Compound; Space group; Case; Functional; Independent-particle refractive index with SOC in the long-wavelength limit; Long-wavelength birefringence in the independent-particle approximation with spin-orbit coupling
monoclinic TeSe₂; No. 5; gap: HSE06, wavelength: 589, thickness: 500; r2SCAN with spin-orbit coupling, by independent particles and with the shift to HSE06's gap, at long wavelengths; 4.99; 1.479
sillenite-type TiBi₁₂O₂₀; -; gap: HSE06, wavelength: 633, thickness: 500; r2SCAN with spin-orbit coupling, by independent particles and with the shift to HSE06's gap, at long wavelengths; 2.383; 0.000